First-principles data

crystal & system & functional & remark & result \\
\hline
F-terminated Si(100)-(2×1) (one F per dimer atom) & one impact of a neutral 35 eV Ar atom, incident along the normal, on a line that passes 1.31 Å from Si 2.5 Å below the top and 0.63 Å from Si 3.9 Å below the top, slab at 0 K & PBEsol on r2SCAN geometries & not checked against measurements; one trajectory, not a mean & lasting energy change (of the relaxed slab holding the Ar and whatever left it, at rest, over the untouched slab and the free projectile) 5.08 eV \\
bare Ru(0001) & reaction HfCl4 → HfCl3* + Cl* at a full inhibitor layer of 3-hexyne (bound by hexyne → C6H9* + ½ H2; 3.2 per nm²), less one molecule per cell,, 1.57 nm² cell & r2SCAN+rVV10 & - & Bader charge of the reacting Hf atom at the transition state 2.17 e; Bader charge of the reacting Cl atom at the transition state -0.56 e \\